According to HSE06, Si-for-Hf substitution in the TiN(001)/a-HfO2/TiN(001) stack (3.1 Å from the electrode's outer plane at interface 1, in the amorphous HfO2, at a site bonded to 1 N + 5 O, 8.6×10¹³ per cm²) (remark: one site in one model; the defect moves or rebonds away from this site; includes a wider rearrangement of the stack; only its sign was checked against measurements) has a shift of the electron barrier (positive if the effective work function rises) of -0.11 eV.

At the HSE06//r2SCAN+rVV10 level, Ge(100)-(2×1), with one H on each dimer atom, after adsorbing 0.8 HCl per nm² (1.28 nm² cell) (remark: a rebuilt layer, which a real surface needn't reach; r2SCAN+rVV10 missed its lab check on level shifts) shows a highest occupied level of the slab's upper half (relative to vacuum) of -5.42 eV and a lowest unoccupied level of the slab's upper half (relative to vacuum) of -3.51 eV.

At the harmonic transition-state theory on RPBE//rev-vdW-DF2 level, the SiH3–Cl bond-breaking step SiH3Cl* → SiH3* + Cl* on Si-terminated NbSi2(10-12) with 3.9 N(CH3)2 nm⁻² preadsorbed (1.53 nm² cell) (remark: the layer rearranges into a higher form than its reference, and a lower one may exist; any barrier to entering the layer is left out; only an estimate, as no saddle converged) shows a log10 of the reaction probability per collision from the gas (300 °C, if the layer doesn't block it) of -15.0.

According to r²SCAN, a defect pair of an As-site vacancy and As-site C in gallium monoarsenide (GaAs) (net spin 0 μB at charge +2 and 1 μB at charge +1) (remark: one charge is never the lowest (negative U); other motions may carry the capture; such barriers missed their lab check, and real ones can be far lower) has a Marcus capture barrier (electron capture at charge +2) of 0.08 eV.

At the ωB97M-V/C-PCM//B3LYP-D4 level, the aqueous cleavage of the Si-P bond of SiH2(OH)-PH2 (a cluster model of phosphorus-doped silicon) by F⁻ with NH4⁺ (3 further explicit waters, etchant at 1 mol/L, its parts already together, associative path) (remark: this method missed its lab check; the change with temperature is unreliable) shows a log10 of the Eyring rate per bond in s⁻¹ (80 °C, 1 mol/L of preassociated etchant) of 5.6.

At the PW6B95-D3(BJ)//ωB97X-D3(BJ) level, the product adduct Sn(N(CH3)2)3(NH2NH)···HN(CH3)2 of the gas-phase protolysis of Sn(N(CH3)2)4 by N2H4 (singlet) (remark: not checked against measurements) shows an enthalpy at 298 K relative to the separated reactants of -39.5 kJ/mol.

At the ωB97M-V//ωB97X-D3(BJ) level, the gas-phase abstraction NbH3Cp2 + Cl → NbH2Cp2 + HCl (remark: this method missed its lab check on transition metals' reaction enthalpies) shows a reaction enthalpy at 298 K of -182.4 kJ/mol, a Gibbs energy of reaction at 100 °C and 1 bar of -193.8 kJ/mol, a Gibbs energy of reaction at 200 °C and 1 bar of -196.7 kJ/mol, a Gibbs energy of reaction at 300 °C and 1 bar of -199.5 kJ/mol and a Gibbs energy of reaction at 400 °C and 1 bar of -202.2 kJ/mol.

According to HSE06 + one-dimensional multiphonon theory, Ti on In's site next to a vacancy of In in bixbyite In2O3 (Ia-3) (on the In site with 6 O neighbours at a mean 2.18 Å and the In site with 6 O neighbours at a mean 2.19 Å, net spin 2 μB at charge +2 and 1 μB at charge +1) (remark: the same atoms are lower as another defect; the host also self-traps holes; from an extrapolated curve; the repulsion is overstated; such values missed their lab check badly, and real capture can be far faster) has a direct multiphonon capture cross-section at 300 K (hole capture at charge +1) of 4e-21 cm², a direct multiphonon capture cross-section at 150 K (hole capture at charge +1) of 6.1e-23 cm², a direct multiphonon capture cross-section at 450 K (hole capture at charge +1) of 2.8e-20 cm², a direct multiphonon capture coefficient at 300 K (hole capture at charge +1) of 2.1e-14 cm³/s and an activation energy of the capture cross-section near 300 K (hole capture at charge +1) of 0.14 eV.